According to r²SCAN, BaAlF5 in P212121 (at 300 K) has a 50% thermal conductivity accumulation frequency of 46 cm⁻¹ and a 90% thermal conductivity accumulation frequency of 299 cm⁻¹.
At the r2SCAN+rVV10 level, molybdenum sulfide selenide in P-6m2 (T = 300 K) shows a 50% thermal conductivity accumulation frequency of 87 cm⁻¹ and a 90% thermal conductivity accumulation frequency of 151 cm⁻¹.
At the r2SCAN+U level, Ni3PdO6 (nickel palladium oxide) in R3 (T = 300 K) shows a 50% thermal conductivity accumulation frequency of 88 cm⁻¹ and a 90% thermal conductivity accumulation frequency of 173 cm⁻¹.
According to r2SCAN+U, MgMnO2 (magnesium manganese oxide) in R-3m (T = 600 K) has a 50% thermal conductivity accumulation frequency of 120 cm⁻¹ and a 90% thermal conductivity accumulation frequency of 346 cm⁻¹.
According to r²SCAN, YbCuW2O8 (ytterbium copper tungsten oxide) in P2/c (T = 300 K) has a 50% thermal conductivity accumulation frequency of 50 cm⁻¹ and a 90% thermal conductivity accumulation frequency of 263 cm⁻¹.
According to r²SCAN, ZnBeS2 (zinc beryllium sulfide) in P3m1 (T = 300 K) has a 50% thermal conductivity accumulation frequency of 65 cm⁻¹ and a 90% thermal conductivity accumulation frequency of 197 cm⁻¹.
At the r2SCAN+rVV10 level, Sr5CaS6 (strontium calcium sulfide) in C2/m (T = 300 K) shows a 50% thermal conductivity accumulation frequency of 54 cm⁻¹ and a 90% thermal conductivity accumulation frequency of 124 cm⁻¹.
At the r²SCAN level, BiInTa2O8 (bismuth indium tantalum oxide) in P-1 (T = 300 K) shows a 50% thermal conductivity accumulation frequency of 51 cm⁻¹ and a 90% thermal conductivity accumulation frequency of 287 cm⁻¹.